DFT results

| Compound | Space group | Method | Remark | Average electron effective mass [m0] |
|---|---|---|---|---|
| LaRbSSe | R3m, no. 160 | hybrid DFT (HSE06) | - | 0.59 |
| K$_2$TeBr$_4$I$_2$ | C2/m, no. 12 | DFT-LDA | - | 0.58 |
| Zn$_4$MgS$_4$Se | Imm2, no. 44 | optPBE-vdW | - | 0.17 |
| RbBiIn2I6 | R3 | TASK | - | 1.79 |
| BaTeF6 | C2/m | DFT (PBEsol) | doubtful | 1.30 |
| InKS$_2$ | P3m1, no. 156 | AM05 | - | 0.22 |
| SnAu$_4$Sc$_4$Ge$_3$ | P-43m, no. 215 | DFT (PBEsol) | doubtful: the gap is so narrow that the bands may be inverted | 0.58 |
| ordered AlAs$_{0.8}$Sb$_{0.2}$ | R3m, no. 160 | MGGAC | - | 0.34 |
| CsRbSrSe2O8 | R3m | MS1 | - | 0.54 |
| NbInF$_6$ | Fm-3m, no. 225 | DFT (PBEsol) | doubtful | 6.19 |
| VLiBeO$_4$ | I-4, no. 82 | r2SCAN-L | - | 4.38 |
| HgZn$_3$Sr$_4$As$_4$ | P1, no. 1 | DFT (r2SCAN) | - | 0.38 |
| Be$_2$Ge$_2$P$_3$Bi | C2, no. 5 | DFT (r2SCAN) | - | 0.30 |
| AgCuGa2TeS3 | Cm | DFT (r2SCAN) | - | 0.14 |
| Hg$_2$SiSe$_4$ | I-4, no. 82 | DFT (r2SCAN) | - | 0.15 |
| ZnHg$_2$CdTe$_4$ | Amm2, no. 38 | HISS | - | 0.07 |
| Pb$_3$SnO$_6$ | R3, no. 146 | HLE17 | - | 1.80 |
| ScYAs$_2$O$_8$ | I-4m2, no. 119 | HLE16 | - | 0.86 |
| AsPO$_4$ | Cmcm, no. 63 | DFT (r2SCAN) | - | 1.34 |
| CdBeSe$_2$ | Pmc2$_1$, no. 26 | DFT (PBEsol) | - | 0.15 |
| In5P4As | I-4m2 | DFT (r2SCAN) | - | 0.06 |
| BaAg2SnS3Se | P1 | PBEsol+D3(BJ) | - | 0.25 |
| Al2S2Te | I41md | DFT (PBEsol) | - | 0.37 |
| NaCa4B3N6 | Im-3m | DFT (PBEsol) | - | 0.40 |